Compound	Symmetry	Method	Result
rhombohedral NaTl2InBr6	R-3, #148	r2SCAN+rVV10 shifted to the HSE06 gap	refractive index at long wavelengths 2.01; electronic permittivity 4.03; refractive index at 589 nm 2.08; birefringence at long wavelengths 0.020; birefringence at 589 nm 0.020; Abbe number 19
triclinic K4Na2Pd(HIO6)2·8H2O	P-1, #2	r2SCAN shifted to the HSE06 gap	refractive index at long wavelengths 1.63; electronic permittivity 2.67; refractive index at 589 nm 1.65; birefringence at long wavelengths 0.101; birefringence at 589 nm 0.116; Abbe number 40
monoclinic Cs2Rb3TlCl6	C2/m, #12	r2SCAN+rVV10 shifted to the HSE06 gap	refractive index at long wavelengths 1.64; electronic permittivity 2.69; refractive index at 589 nm 1.67; birefringence at long wavelengths 0.005; birefringence at 589 nm 0.006; Abbe number 35
hexagonal Ba3Sr3Sb2As4	P-62m, #189	r2SCAN+rVV10 shifted to the HSE06 gap	refractive index at long wavelengths 2.83; electronic permittivity 8.01; refractive index at 589 nm 4.26; birefringence at long wavelengths 0.769; birefringence at 589 nm 3.238; onset of direct absorption at 1 per μm 1.69 eV
rhombohedral Ba2SrB6O12	R-3c, #167	r2SCAN shifted to the HSE06 gap	refractive index at long wavelengths 1.63; electronic permittivity 2.64; refractive index at 589 nm 1.64; birefringence at long wavelengths 0.081; birefringence at 589 nm 0.085; Abbe number 69
hexagonal potassium disulfide	P-62m, #189	r2SCAN+rVV10 shifted to the HSE06 gap	refractive index at long wavelengths 1.79; electronic permittivity 3.21; refractive index at 589 nm 1.84; birefringence at long wavelengths 0.258; birefringence at 589 nm 0.289; Abbe number 23
triclinic SnV3O8	P1, #1	r2SCAN+U shifted to the HSE06 gap	refractive index at long wavelengths 2.54; electronic permittivity 6.43; refractive index at 589 nm 2.88; birefringence at long wavelengths 0.251; birefringence at 589 nm 0.458; onset of direct absorption at 1 per μm 2.38 eV
monoclinic cadmium metagermanate	C2/c, #15	r2SCAN shifted to the HSE06 gap	refractive index at long wavelengths 1.86; electronic permittivity 3.47; refractive index at 589 nm 1.90; birefringence at long wavelengths 0.036; birefringence at 589 nm 0.035; Abbe number 32